Simulation summary

Cd2Mn2SSe3 (space group P1), -1.2% uniaxial strain along [001] | r²SCAN | lattice constant a 4.205 Å | lattice constant b 6.876 Å | lattice constant c 7.190 Å | density 4.821 g/cm³ | mean distance to the nearest neighbour 2.520 Å | shortest distance from S to its first shell of neighbours 2.448 Å
Zr2V2B3 (space group C2/m) | r²SCAN | lattice constant a 10.87 Å | lattice constant b 3.369 Å | lattice constant c 5.441 Å | density 5.483 g/cm³ | mean distance to the nearest neighbour 2.183 Å | β of the conventional cell 105.7 °
CoNi3SiGe (space group P3m1, No. 156), at 6 GPa | r²SCAN | lattice constant a 3.875 Å | lattice constant c 4.934 Å | density 8.688 g/cm³ | mean distance to the nearest neighbour 2.304 Å | shortest distance from Co to its first shell of neighbours 2.425 Å | longest distance from Co to its first shell of neighbours 2.607 Å
ordered AgSbSe0.5S2.5 (space group Cm, No. 8), at 3 GPa | r²SCAN | lattice constant a 13.98 Å | lattice constant b 3.768 Å | lattice constant c 9.410 Å | density 5.007 g/cm³ | mean distance to the nearest neighbour 2.478 Å | shortest distance from Ag to its first shell of neighbours 2.520 Å
Sn3Ge3Si2 (space group R3m) | r²SCAN | lattice constant a 4.197 Å | lattice constant c 41.70 Å | density 4.937 g/cm³ | mean distance to the nearest neighbour 2.553 Å
Cs2GeCl5Br (space group I4mm, No. 107) | HSE | lattice constant a 7.520 Å | lattice constant c 10.47 Å | density 3.340 g/cm³ | mean distance to the nearest neighbour 2.644 Å | shortest distance from Cl to its first shell of neighbours 2.295 Å | longest distance from Cl to its first shell of neighbours 2.307 Å
Co2Ni7 (space group P-31m) | GGA-PBEsol | lattice constant a 4.238 Å | lattice constant c 6.000 Å | density 9.407 g/cm³ | mean distance to the nearest neighbour 2.439 Å
WIrO4 (space group Cmmm, No. 65), -1% biaxial strain in the (100) plane | r²SCAN | lattice constant a 6.586 Å | lattice constant b 6.638 Å | lattice constant c 3.013 Å | density 11.10 g/cm³ | mean distance to the nearest neighbour 1.963 Å | shortest distance from W to its first shell of neighbours 1.925 Å